the reaction Ru(EtCp)(dmpd)* → Ru(EtCp)* + dmpd* on Ru(0001) precovered with 0.6 (EtCp) per nm² (1.59 nm² cell, dmpd: 2,4-dimethylpentadienyl) was studied in optB88-vdW//rev-vdW-DF2 (remark: the same calculation in rev-vdW-DF2 missed its lab check on clean surfaces' barriers; only an estimate, as no saddle converged; the clean surface's value is doubtful), where its transition-state destabilization relative to the clean surface, both energies referenced to the gas (positive = less stable) equals 0.21 eV.
Within ωB97M-V//ωB97X-D3(BJ), the gas-phase abstraction Si(CH3)3(N(CH3)2) + H → Si(CH2)(CH3)2(N(CH3)2) + H2 (remark: this method missed its lab check on activation energies) is found to have a ΔH‡(298 K) relative to separated reactants on the doublet surface of 35.0 kJ/mol.
Within r2SCAN meta-GGA, an O atom (bonded to 3 Ga; 3.16 Å from the defect) at an O vacancy holding two H (charge +2; as one H on metal and a hydroxyl; the missing O was bonded to 4 Ga; nearest metals Ga at 1.8 Å, Ga at 2.1 Å, Ga at 2.2 Å, Ga at 2.4 Å and Ga at 3.3 Å) in amorphous form of Ga$_2$O$_3$ (remark: such values missed their lab check; a learned potential made the glass) is found to have a ¹⁷O C_Q of 5.80 MHz and an electric-field-gradient (EFG) asymmetry η of 0.16.
Within scalar-relativistic ωB97M-V, an isolated system of one neutral manganese atom and one neutral thallium atom (ΔE = E$_{pair}$ − ΣE_atom, lowest electronic state identified) (remark: not checked against measurements; lacks spin-orbit coupling, which matters here) is found to have an interaction energy at a separation of 1.6 Å of 17.02 eV, an interaction energy at a separation of 1.8 Å of 7.607 eV, an interaction energy at a separation of 2 Å of 3.334 eV, an interaction energy at a separation of 2.2 Å of 1.219 eV, an interaction energy at a separation of 2.4 Å of 0.244 eV and an interaction energy at a separation of 2.6 Å of -0.174 eV.
Within HSE06 hybrid DFT, a single F-for-O substitution in an amorphous oxide with cation composition In:Ga:Zn = 1:3:6 (at an O position whose bonds measured 1.87 and 1.95 Å to Ga and 1.99 and 2.33 Å to Zn before the defect was created) (remark: a learned potential made the glass; not checked against measurements; one site in one model) is found to have an energy of the oxygen vacancy filling reaction with half a molecule of F$_2$ (defect charge 0 unfilled and +1 filled, Fermi level at the conduction band minimum, negative if favoured) of -4.25 eV and an energy of the oxygen vacancy filling reaction with half a molecule of F$_2$ (defect charge +2 unfilled and +1 filled, Fermi level at the conduction band minimum, negative if favoured) of -4.29 eV.
Within RPBE//rev-vdW-DF2, the elementary step SiF$_3$I* → SiF$_2$I* + F* on the Si-terminated (011) surface of MnP-type RhSi (axes b < a < c) (remark: further bonds break past the saddle; the reactant is unbound in this method, so this means little) is found to have an intrinsic activation energy of the surface step, from the adsorbed reactant of 0.92 eV.
Within optB88-vdW//rev-vdW-DF2, the CO$_2$ adsorbate on Rh(111) (remark: the same calculation in rev-vdW-DF2 missed its lab check) is found to have a chemisorption or physisorption energy (negative if bound) of -0.23 eV and an E$_{form}$ (ref. H$_2$O(g), CH$_4$(g), H$_2$(g)) of 1.64 eV.
gaseous W(O)HF3 was studied in PBE0-D3(BJ), where its coordination bond length W-O, central atom to ligand equals 1.669 Å, its coordination bond length W-H, central atom to ligand equals 1.705 Å, its shortest W-F distance, centre to ligand equals 1.840 Å, its longest W–F coordination distance at the W center equals 1.856 Å, its IAO partial charge of the central W atom equals 2.05 e and its QTAIM atomic charge q(W) at the central atom equals 3.01 e.
An O atom (bonded to 3 In and 1 Ga at 1.87 to 2.60 Å) in amorphous multicomponent oxide with In, Ga and Zn cations in a mole ratio of 2:1:2 (no defects, quench #2) was studied in HSE06 on r²SCAN geometries (remark: such values missed their lab check; a learned potential made the glass), where its ¹⁷O C_Q equals 2.65 MHz.
interstitial H in a non-crystalline In-Ga-Zn mixed oxide (In:Ga:Zn = 3:1:1 by moles of metal) (S3 (168-atom structural model)) was studied in DD-PBE0 + transition-state theory with r²SCAN prefactors (remark: a learned potential made the glass; the activation energy is too high, to judge by measurements; corrected for the glass's own relaxation), where its diffusion activation energy of the defect (charge state +1, 100–400 °C) equals 1.21 eV and its log₁₀(D₀ / cm² s⁻¹) for charge state +1, 100–400 °C equals -1.2.
Within r²SCAN+rVV10, one NH3 molecule in amorphous BN with sp² bonding (at rest in the lowest-energy site of one cell, centered 2.03 Å from the nearest atom of the pristine glass, shortest contact N–B 1.53 Å) (remark: the glass is a bond-switching model; bonds of the glass change; for the intact gas, which may also react with the glass) is found to have a highest harmonic eigenfrequency of the guest with the glass immobilised of 3380 1/cm, a harmonic vibrational frequency of the guest's 2nd highest mode with the glass atoms frozen of 3290 1/cm, an ω$_{harm}$ of the guest (3rd highest mode, fixed host) of 3130 1/cm, a rigid-host harmonic frequency ω of guest mode 4 (in descending order of frequency) of 1570 1/cm, a rigid-host harmonic frequency ω of guest mode 5 (in descending order of frequency) of 1560 1/cm and a rigid-host harmonic frequency ω of guest mode 6 (in descending order of frequency) of 1460 1/cm.
Within HSE06-D3(BJ)//r²SCAN+rVV10 with a CCSD(T) cluster correction, the etch step (*O)2SiF2 + COF2(g) → (*O)SiF3 + *OCOF (COF2 breaking the Si-O back bond) on F/SiO$_2$(0001) (α-quartz, F coverage 9.7 nm⁻²) (computational cell spanning 1.44 nm² in the surface plane) (remark: r2SCAN+rVV10 missed its lab check on barriers) is found to have an activation energy from the adsorbed state of 2.54 eV, an E$_{TS}$ (relative to separated reactants) of 2.32 eV, a reverse barrier height of 1.68 eV and an effective barrier (largest energy rise from an earlier to a later state along the pathway) of 2.54 eV.